DFT results

optB88-vdW//r2SCAN+rVV10 predicts that the reaction EtI → I* + C2H5* (EtI = iodoethane) on amorphous HfO2 with 6.7 OH/nm² (1.19 nm² supercell) (remark: r2SCAN+rVV10 missed its lab check on barriers; one patch of a glass that a learned potential made) has an activation barrier (from the adsorbed state) of 1.11 eV and a transition-state energy (relative to the separated reactants) of 0.22 eV.
BEEF-vdW on rescaled rev-vdW-DF2 geometries predicts that outward diffusion of S at the Al-terminated θ-CuAl2(001) surface (1.4 S atoms/nm², from its most stable site 2.15 to 5 Å deep to that on the surface) (remark: not checked against measurements) has an overall barrier (without zero-point energy) of 0.53 eV.
DD-r2SCAN predicts that Se substituting for O in β-gallium oxide (most stable geometry for each charge state) (remark: not checked against measurements) has a transition level above valence band (+2/0) of 2.34 eV, a pressure coefficient of the transition level's height above the valence band (+2/0) of 6 meV/GPa and a pressure coefficient of the transition level's depth below the conduction band (+2/0) of 39 meV/GPa.
r2SCAN+rVV10//rev-vdW-DF2 predicts that CH3CHO/RuSi(110) (CsCl-type, Ru/Si-terminated) (remark: the same calculation in rev-vdW-DF2 missed its lab check) has an adsorption energy (negative if bound) of -0.81 eV and a formation energy (against CH4(g), H2O(g) and H2(g)) of 2.06 eV.
ωB97M-V//ωB97X-D3(BJ) gives the gas-phase dissociation FeI2(CO)2⁺ (rearranged) → FeI2(CO) + CO⁺ (remark: not checked against measurements; spin-contaminated) a dissociation energy at 0 K of 6.13 eV.
r²SCAN predicts that a Ga atom (bonded to 4 O at 1.78 to 1.88 Å) in In-Ga-O in the amorphous phase (In:Ga at. ratio 3:1) (melt-quench model no. 3, without defects) (remark: such values missed their lab check; a learned potential made the glass; the sign means little, as η is near 1) has a quadrupole coupling C_Q of ⁷¹Ga of 18.3 MHz and a field-gradient asymmetry η of 0.93.
GGA-PBEsol gives polar orthorhombic (Pca21) ZrO2 with Ga on 6.25% of the cation sites and F on 3.12% of the anion sites (stress-free, one quasi-random Zr30Ga2O62F2 cell) (remark: not checked against measurements) a lattice constant a of 5.267 Å, a lattice constant b of 5.043 Å and a lattice constant c of 5.063 Å.
r²SCAN gives an In atom (bonded to 5 O at 2.05 to 2.43 Å) in amorphous In-Ga-Zn-O (In:Ga:Zn = 2:2:1) (melt-quench model no. 7, without defects) (remark: such values missed their lab check, which had only other elements; a learned potential made the glass) a quadrupole coupling C_Q of ¹¹⁵In of 256 MHz and a field-gradient asymmetry η of 0.76.
r²SCAN predicts that a perfect crystal of fcc Cu (pulled normal to (210) at 0 K with the lateral lattice held and no shear, in its smallest cell, which allows no slip) (remark: not checked against measurements) has an ideal tensile strength (the highest normal stress) of 22.7 GPa.
rev-vdW-DF2//r2SCAN+rVV10 gives the reaction Hf* + F* + CH3COOH(g) → Hf(CH3COO)* + HF(g) at a top Hf atom (originally bonded to 6 F) on HfF4(100) (1.52 nm² surface cell) (remark: not checked against measurements) a reaction energy of the ligand's uptake of -0.62 eV.
optB88-vdW//r2SCAN+rVV10 predicts that tetrakis(dimethylamido)titanium adsorbed on amorphous Si3N4 with 4.3 NH2 and 4.3 NH per 100 Å² of surface (1.16 nm² supercell) (remark: not checked against measurements; one patch of a glass that a learned potential made; the slab has a lower form) has a molecular adsorption energy (negative if bound) of -1.13 eV.
GGA-PBEsol gives GaN (wurtzite, P6_3mc) ((0001) layer under equibiaxial strain of +3%, domain-wall-free polarity inversion through the h-BN-like layered structure) a spontaneous polarization (half the charge switched along c) of 123.0 μC/cm².
r2SCAN-D4//ωB97X-D3(BJ) gives the gas-phase electron-impact dissociative ionization e + CuHCl → CuCl⁺ + H + 2e (remark: not checked against measurements) a thermochemical threshold energy at 0 K of 11.54 eV.
harmonic transition-state theory on RPBE//rev-vdW-DF2 gives the splitting of surface-bound N2H4 into 2 surface-bound NH2 fragments on ruthenium(0001) with a pre-existing oxygen coverage of 11.8 atoms per nm² (surface cell area 1.02 nm²) (remark: the layer rearranges into a higher form than its reference, and a lower one may exist) a log10 of the forward rate constant in s⁻¹ (200 °C) of 0.8, a log10 of the forward rate constant in s⁻¹ (300 °C) of 2.8, a log10 of the forward rate constant in s⁻¹ (400 °C) of 4.3 and a log10 of the backward rate constant in s⁻¹ (300 °C, per site at unit coverages) of -1.2.
B2GP-PLYP-D3(BJ)//ωB97X-D3(BJ) gives the reaction AsOI(g) + e⁻ → AsO⁻(g) + I(g) (remark: not checked against measurements) a thermochemical threshold energy at 0 K of 0.93 eV.
r²SCAN predicts that InGaZnO4 (R3m) with F on 1.56% of the O sites (7.7×10²⁰ cm⁻³) (crystal with Ga and Zn in separate layers, periodic array of neutral dopants, site beside 1 Ga and 3 Zn, at the undoped r2SCAN lattice, site symmetry 3m, no spin-orbit coupling) (remark: not checked against measurements; another form is close in energy, and other methods may prefer it) has a dopant scattering potential for electrons (rms matrix element times cell volume, between states 0.60 Å⁻¹ apart and 1.09 eV from the band edge) of 14 eV Å³.
ωB97M-V/C-PCM//B3LYP-D4 predicts that the aqueous-phase reaction of OH⁻ with GeH(GeH3)2-GeH3 (Ge cluster model) that breaks the Ge-Ge bond (microsolvated by 3 additional H2O, c(etchant) = 1 mol/L, direct path without an adduct) (remark: this method missed its lab check; the change with temperature is unreliable; ωB97M-V's barriers for Ge and SiGe are far above those from measured etch rates) has a log10 of the Eyring rate per bond in s⁻¹ (80 °C, 1 mol/L of etchant) of -4.3.
a collision-limit estimate on ωB97M-V//PBE0-D3(BJ) predicts that the gas-phase reaction MoCl2(OiPr)3 → MoCl2(OiPr)2 + OiPr (remark: not checked against measurements) has a log10 of an upper bound on the high-pressure rate constant in s⁻¹ (200 °C) of -8.6, a log10 of an upper bound on the high-pressure rate constant in s⁻¹ (300 °C) of -3.5 and a log10 of an upper bound on the high-pressure rate constant in s⁻¹ (400 °C) of 0.0.
PBEsol + harmonic transition-state theory on rescaled RPBE geometries and vibrations gives interstitial C diffusion in iron (Fe) in Im-3m, No. 229 (ferromagnetic state) (remark: the same calculation in RPBE missed its lab check on diffusivities) a log10 of the diffusivity in m²/s (100 °C) of -17.8, a log10 of the diffusivity in m²/s (400 °C) of -12.9, a log10 of the diffusivity in m²/s (800 °C) of -10.6, an activation energy of diffusion (Arrhenius slope at 400 °C) of 0.81 eV and a log10 of the diffusion prefactor D0 in m²/s (400 °C) of -6.8.
HSE06 on r2SCAN geometries gives an O atom (bonded to 2 Ga and 1 Zn; 2.82 Å from the defect) at an O vacancy (charge +2; the missing O was bonded to 2 Ga and 1 Zn; nearest metals Ga at 2.2 Å, Zn at 2.3 Å, Ga at 2.6 Å, Zn at 3.0 Å and Ga at 3.3 Å) in amorphous InGaZnO4 of low density (5.24 g/cm³) (remark: such values missed their lab check; a learned potential made the glass; the structure isn't a minimum in HSE06; includes a lasting rearrangement of the glass) a quadrupole coupling C_Q of ¹⁷O of 5.75 MHz.
r2SCAN+rVV10 predicts that the band of the Al-O stretch of OH bonded to two Al and Hf (mixed with the motion of the slab's own bonds; Hf-O stretch of OH bonded to Hf; one mode per cell) at the reacting site after the step O-HfCl3* + H2O → O-HfCl2(OH)* + HCl (earlier: HfCl4 binds at O-H and loses Cl as HCl) on surface-hydroxylated α-Al2O3(0001) with bridge-bonded OH at an areal density of 15.3 nm⁻² (cell area 1.4 nm²) (remark: the product may have lower forms) has a mean length of the stretching bonds of 1.856 Å and a Cartesian force constant between the bond's two atoms (along the bond) of 7.4 eV/Å².
r2SCAN+rVV10//rev-vdW-DF2 predicts that SiF-covered Si-terminated Mo5Si3(110) (surface cell area 1.01 nm²) (remark: not checked against measurements; lies above a mixture of thinner and denser layers in rev-vdW-DF2) has a mean formation energy per adsorbate (6.0 per nm², against HF(g), SiH4(g) and H2(g)) of -1.55 eV.
ωB97M-V/SMD//B3LYP-D4 predicts that the first transition state in the aqueous cleavage of the Si-F bond of Si(OH)3-F by NH3 (3 further explicit waters, etchant at 1 mol/L, associative path; at this point: Si-N forms) has a Si-F Wiberg bond order (bond to the leaving group) of 0.57, an intrinsic atomic orbital charge on the central Si of 1.96 e, an intrinsic atomic orbital charge on the leaving F of -0.62 e and a Si-N Wiberg bond order (forming bond) of 0.14.
r2SCAN + defect scattering theory gives a vacant Al site in Al3Ru2 in I4/mmm, No. 139 (Al site, Wyckoff 4e) (remark: not checked against measurements) a residual resistivity in the dilute limit (averaged over directions) of 31.9 μΩ cm per at.%, a residual resistivity in the dilute limit (along a) of 13.0 μΩ cm per at.% and a residual resistivity in the dilute limit (along c) of 69.6 μΩ cm per at.%.